Computed values

* Tl₂NbIO₆ (R3m): mBJ calculated E_gap 3.18 eV
* Sr₂Ca₄Te₃Se₃ (C2/m): DD-r2SCANH calculated E_gap 3.17 eV
* Ca₆ZrSe₂S₆ (Fm3̄m): hybrid DFT (HSE06) calculated E_gap 3.07 eV
* Cu₂HgGeTe₂SSe (Cm), -2.4% uniaxial strain along [001]: DFT (r2SCAN) calculated E_gap 0.00 eV
* K₂NaTa₃O₉ (P3̄m1): HISS+SOC calculated E_gap 4.31 eV
* La4O (Pm-3m), -2.4% biaxial strain in the (110) plane, other dimensions held: r2SCAN+D4 calculated E_gap 0.00 eV
* V3Mo2Rh (P4/mmm), on the lattice of Ta3Mo2Rh: DFT (PBEsol) calculated E_gap 0.00 eV
* Zr₂RuVN₄ (P3m1), on the lattice of Zr2NbVN4: DFT (PBEsol) calculated E_gap 0.00 eV
* Ag₃VS₃Se (R3m): hybrid DFT (HSE06) calculated E_gap 1.67 eV
* Hf₂Ti₃Mn (R3̄m): SCAN calculated E_gap 0.00 eV
* IrAg2CuAl4 (P3m1), -1.6% uniaxial strain along [11-20]: hybrid DFT (HSE06) calculated E_gap 0.00 eV
* ZnGa₂PbN₄ (Pmm2): optPBE-vdW calculated E_gap 0.00 eV
* CuAgGeS₂Te (Cm), +3% biaxial strain in the (010) plane: hybrid DFT (HSE06) calculated E_gap 1.10 eV
* CoAsO₄ (C2/m), -2.4% biaxial strain in the (100) plane: HSE06+D3(BJ) calculated E_gap 4.50 eV
* PtAl₄ (R3̄m), on the lattice of NiAl4: hybrid DFT (HSE06) calculated E_gap 0.00 eV
* CsRb₂Au₃Br₆ (C2/m), on the lattice of CsK2Au3Br6: B1WC calculated E_gap 4.51 eV